DFT results

formula  space group  system  theory  remark  result
Fe3Co4  I4/mmm  -  MACE-MPA-0 (machine-learned potential)  -  G_VRH 97.52 GPa; aggregate Young's modulus Y (VRH) 252.8 GPa; C11 286.9 GPa; C12 168.2 GPa; C13 168.8 GPa; C33 272.7 GPa
Mg2ZnO3  #40  chlorine-on-oxygen substitution (site 1 of 3), 1 out of 12  r2SCAN+D4  -  theoretical widest gap in the density of states around EF 2.503 eV; theoretical highest occupied to lowest unoccupied eigenvalue gap 0.000 eV
Sc4As3S  #65  -  HSE  -  average DOS within approximately ±0.4 eV of the Fermi level 0.208 states/eV per atom
Ca2Pd3Bi  #166  strontium-on-calcium substitution, 12.5% Sr-doped  r2SCAN+SOC  -  average DOS within approximately ±0.4 eV of the Fermi level 0.443 states/eV per atom
Na2PdH6  #225  (111) slab, slab thickness = 12.5 Å  HSE  -  vertical distance between the film's topmost and bottommost nuclei 10.35 Å; min. internuclear distance 1.615 Å
Sr4Zn  #221  -  r²SCAN  -  average DOS within approximately ±0.4 eV of the Fermi level 1.259 states/eV per atom
Co2Pt2NiAl  -  (110)-oriented film, around 8 angstroms thick, outermost aluminum swapped out for copper  GGA-PBEsol  -  average nearest-neighbor distance 2.462 Å; vertical height h between the lowest and highest atoms 5.766 Å; shortest interatomic distance between a substituted site and the remainder of the film 2.444 Å
inverse spinel magnesium indium oxide  #74  germanium-on-indium substitution (6-fold site), 1 out of 8  r2SCAN+rVV10  doubtful: it includes the strain energy of another functional's geometry  energy of substitution 0.80 eV
Ta3V3Si2  #155  -  DFT-LDA  -  heat of formation -0.37 eV per atom
Ba2SiGeN4  #82  -  MACE-MPA-0 (machine-learned potential)  -  volume per atom 15.4 A^3/atom
scheelite-type lutetium orthovanadate  #88  (101) slab, slab thickness = 13.5 Å  GGA-PBEsol  -  ionisation energy 6.13 eV
Ti2WMoTe8  #187  niobium-on-tungsten substitution, 1 out of 4  rVV10  -  average DOS within approximately ±0.4 eV of the Fermi level 0.514 states/eV per atom
HfSn3S3Se5  P3m1  neutral Sn-on-Se antisite (site 3 of 5), 36-atom cell, from the pure elements  rVV10  -  ΔEf 0.18 eV
MgCdZnTe3  #44  (010) slab, slab thickness = 11.2 Å  HSE  -  E_surf 0.28 J/m²
WP4  #15  -  r2SCAN+SOC  -  theoretical band gap 0.00 eV
Al2GaB3N6  #157  -  GGA-PBEsol  -  ε(0) 10.4